Computed values

formula & symmetry & system & functional & result \\
\hline
Li2ZrMoO6 & R3 & - & PBE & mean atomic volume 11 A^3/atom \\
gamma′-Co3Nb & - & -3% equibiaxial strain in (001) & PBEsol & electronic DOS in a window of about ±0.2 eV centered on the Fermi energy 0.960 states/eV per atom; average electron speed at the Fermi level 2.717 10⁵ m/s; strain energy per atom 29.18 meV per atom; mean in-plane stress (negative in compression) -14.01 GPa \\